Simulation summary

PBE predicts that calcite-type manganese(II) carbonate ((101̄0) in-plane biaxial strain of +2%) has a calculated band gap of 2.63 eV.
r²SCAN0 gives cadmoselite (cadmium selenide) (under an applied pressure of 6 GPa) a calculated band gap of 2.92 eV. In the lab, CdSe (hexagonal, P63mc) at ambient pressure shows a band gap of 1.74 eV.
HSE06@PBE gives tetragonal BaPbHf₂O₆ (barium lead hafnium oxide) (space group P4/mmm, #123) a calculated band gap of 4.89 eV.
HSE06+D3(BJ) predicts that hexagonal AsBGaN (space group P6̄m2, #187) (under an applied pressure of 2 GPa) has a calculated band gap of 0.00 eV.
PBE gives monoclinic MgZrO₃ (magnesium zirconate) (space group Cm, #8) (under biaxial strain of -3.6% in the (001) plane, other dimensions fixed) a calculated band gap of 2.88 eV.
BLYP predicts that TiCoNiAl (space group P4mm) has a calculated band gap of 0.00 eV.
PBE gives HfZrO4 (space group Pmmn) a calculated band gap of 4.23 eV.
TPSS gives TaHf4C2N3 (space group R-3m) (+1.6% biaxial strain in the (0001) plane) a calculated band gap of 0.00 eV.
PBEsol gives orthorhombic CaPb₂Zr₃O₉ (calcium lead zirconium oxide) (space group Amm2, #38) (+1% axial strain in the [010] direction) a calculated band gap of 3.11 eV.
WC gives orthorhombic CHf₂N₃Zr₂ (space group Imm2, #44) a calculated band gap of 0.00 eV.
HSE06@PBE gives trigonal ZrMo₂O₈ (zirconium molybdate) (space group P3̄m1, #164) (under biaxial strain of +1.5% in the (0001) plane, other dimensions fixed) a calculated band gap of 4.90 eV.
PBE gives monoclinic WTiV₂O₈ (tungsten titanium vanadium oxide) (space group Pm, #6) (shear strain of +1.8% between the [010] and [001] directions) a calculated band gap of 0.00 eV.
HSE06@PBE gives trigonal In₃GaSe₄ (indium gallium selenide) (space group P3m1, #156) ((112̄0) in-plane biaxial strain of +0.5%) a calculated band gap of 0.96 eV.
PBE predicts that orthorhombic Ge₂O₈SiW (space group Immm, #71) has a calculated band gap of 0.00 eV.
LDA predicts that SnMoS2Se2 (space group P3m1) (+0.75% biaxial strain in the (0001) plane) has a calculated band gap of 0.00 eV.
B3LYP gives trigonal La₂YLuO₆ (lanthanum yttrium lutetium oxide) (space group P3m1, #156) ((0001) in-plane biaxial strain of -1%) a calculated band gap of 5.43 eV.